Relaxed structures from a DFT study of these cases:
- solid Lu(hmds)(C10H9)2 (C10H9 has SMILES Cc1cc2cccc[c-]2c1); molecular crystal, hypothetical packing copied from the Gd analogue
- gaseous Lu(hmds)(C10H9)2 (C10H9 has SMILES Cc1cc2cccc[c-]2c1); hypothetical packing copied from the Gd analogue

They can include metastable forms, forms that only their symmetry keeps from distorting, and reference structures, such as a clean host or a free molecule. Many lattices were held, and may come from another functional.

The crystal (LuSi2C26H36N), relaxed in rev-vdW-DF2 with the lattice free:
{"group": "P2_1/c", "cell": {"a": 10.815, "b": 15.391, "c": 18.104, "beta": 124.98}, "sites": [["C", "4e", 0.0004, 0.7304, 0.7873], ["C", "4e", 0.0169, 0.1779, 0.2156], ["C", "4e", 0.0615, 0.1636, 0.0303], ["C", "4e", 0.0901, 0.177, 0.4956], ["C", "4e", 0.1092, 0.2322, 0.9929], ["C", "4e", 0.1191, 0.1643, 0.7364], ["C", "4e", 0.129, 0.6393, 0.3265], ["C", "4e", 0.1542, 0.7111, 0.8244], ["C", "4e", 0.1674, 0.5367, 0.6839], ["C", "4e", 0.1685, 0.1334, 0.4639], ["C", "4e", 0.1804, 0.5521, 0.3477], ["C", "4e", 0.1875, 0.2176, 0.9521], ["C", "4e", 0.1912, 0.0444, 0.4549], ["C", "4e", 0.2349, 0.1996, 0.4397], ["C", "4e", 0.2369, 0.7091, 0.3516], ["C", "4e", 0.2406, 0.5884, 0.1738], ["C", "4e", 0.286, 0.0225, 0.4294], ["C", "4e", 0.2916, 0.6926, 0.0476], ["C", "4e", 0.3322, 0.1746, 0.415], ["C", "4e", 0.3327, 0.5352, 0.3918], ["C", "4e", 0.358, 0.0871, 0.4111], ["C", "4e", 0.3796, 0.5823, 0.63], ["C", "4e", 0.3917, 0.6891, 0.3951], ["C", "4e", 0.4377, 0.6033, 0.4151], ["C", "4e", 0.4642, 0.1813, 0.2508], ["C", "4e", 0.4832, 0.6037, 0.8231], ["H", "4e", 0.0344, 0.1455, 0.5231], ["H", "4e", 0.0605, 0.6657, 0.5002], ["H", "4e", 0.0629, 0.5407, 0.6153], ["H", "4e", 0.0779, 0.0978, 0.7317], ["H", "4e", 0.0905, 0.0982, 0.02], ["H", "4e", 0.1002, 0.0003, 0.8308], ["H", "4e", 0.1163, 0.5782, 0.1337], ["H", "4e", 0.1201, 0.173, 0.1035], ["H", "4e", 0.1216, 0.1431, 0.2409], ["H", "4e", 0.1378, 0.546, 0.7324], ["H", "4e", 0.1403, 0.5063, 0.9719], ["H", "4e", 0.1525, 0.169, 0.6891], ["H", "4e", 0.1707, 0.6963, 0.9924], ["H", "4e", 0.2019, 0.6463, 0.8363], ["H", "4e", 0.2111, 0.0301, 0.1933], ["H", "4e", 0.2225, 0.154, 0.9436], ["H", "4e", 0.2228, 0.1734, 0.8046], ["H", "4e", 0.2746, 0.5361, 0.147], ["H", "4e", 0.2894, 0.585, 0.5571], ["H", "4e", 0.2902, 0.5714, 0.2447], ["H", "4e", 0.3102, 0.5457, 0.9263], ["H", "4e", 0.3378, 0.6338, 0.037], ["H", "4e", 0.3456, 0.7491, 0.0395], ["H", "4e", 0.3743, 0.0316, 0.9087], ["H", "4e", 0.3891, 0.2238, 0.401], ["H", "4e", 0.4021, 0.236, 0.2547], ["H", "4e", 0.4211, 0.5147, 0.6466], ["H", "4e", 0.4218, 0.121, 0.262], ["H", "4e", 0.423, 0.1471, 0.6604], ["H", "4e", 0.4348, 0.0669, 0.3935], ["H", "4e", 0.436, 0.1795, 0.1819], ["H", "4e", 0.4433, 0.0871, 0.0516], ["H", "4e", 0.4573, 0.6163, 0.8729], ["H", "4e", 0.4739, 0.7408, 0.4136], ["H", "4e", 0.474, 0.0363, 0.6657], ["H", "4e", 0.474, 0.6227, 0.6422], ["Lu", "4e", 0.0643, 0.7123, 0.1759], ["N", "4e", 0.2426, 0.7216, 0.6788], ["Si", "4e", 0.3142, 0.6173, 0.7026], ["Si", "4e", 0.3263, 0.6931, 0.1619]]}

A free molecule (26 C, 36 H, 1 Lu, 1 N and 2 Si atoms), relaxed in rev-vdW-DF2:
66
pbc="F F F"
H 2.109 3.812 2.448
H 3.083 1.982 3.814
H 3.492 -4.758 1.082
H 2.506 -4.094 3.262
H 1.525 3.457 0.062
H 3.504 -0.262 2.833
H 2.372 -4.184 -1.051
H 0.297 -2.97 3.37
H 3.708 -1.031 -3.024
H 1.956 -1.051 -3.303
H 2.728 -2.34 -2.34
H -3.478 -2.755 -0.931
H -2.568 -2.039 -2.279
H -3.076 -1.021 -0.908
H -1.038 4.028 -1.298
H -1.085 3.811 -3.062
H 0.34 3.285 -2.138
H -4.002 0.993 -1.955
H -3.688 2.396 -3.003
H -3.802 2.613 -1.246
H 0.017 0.34 -3.357
H -1.616 -0.362 -3.41
H -1.255 1.121 -4.32
H -0.752 3.613 1.347
H -2.057 3.361 2.538
H -2.46 3.705 0.842
H -4.22 1.128 0.84
H -3.769 0.947 2.55
H -3.553 -0.412 1.418
H 1.683 1.446 -2.129
H 3.401 -1.766 0.287
H -0.068 -2.878 -2.176
H -2.003 -2.142 1.668
H -0.292 -0.513 2.408
H -1.046 0.675 3.387
H 0.402 1.152 2.506
C 2.279 2.837 1.986
C 2.836 1.79 2.768
C 2.546 -4.212 1.095
C 1.98 -3.842 2.339
C 1.949 2.643 0.656
C 3.07 0.539 2.227
C 1.923 -3.89 -0.099
C 0.751 -3.204 2.402
N -1.137 0.885 -0.418
C 2.736 -1.263 -2.555
C -2.701 -2.016 -1.188
C -0.759 3.345 -2.116
C -3.435 1.935 -2.034
C -1.057 0.585 -3.376
C -1.75 3.173 1.496
C -3.477 0.681 1.52
C 2.041 0.881 -1.271
C 2.963 -0.813 -0.001
C -0.208 -2.75 -1.102
C -1.243 -2.38 0.924
C 2.204 1.385 0.058
C 2.776 0.314 0.858
C 0.688 -3.206 -0.075
C 0.058 -2.921 1.2
C 2.558 -0.443 -1.312
C -1.425 -2.351 -0.48
Si -1.57 1.65 -1.903
C -0.531 0.574 2.415
Si -1.749 1.326 1.125
Lu 0.391 -0.538 0.129
